DFT results

Crystal  Space group  System  Method  Remark  Result
Co₂Cu₃Ni  #156  -  GGA-PBEsol  -  cell parameter a 2.468 Å; lattice parameter c 24.65 Å
Ge3SiC  Cm  (010) surface, 5.5 Å film  HSE  -  electron affinity (EA) 4.1 eV
Hf3Zr2C2N3  Cm  Cl substituting for C (next to 3 Hf and 3 Zr), 1 in 6  BEEF-vdW  doubtful: it includes the strain energy of another functional's geometry  substitution energy 1.9 eV
Hf₂Se₆Ta  #148  nanosheet, 2-layer  r²SCAN+rVV10  -  cleaving energy 0.4 J m⁻²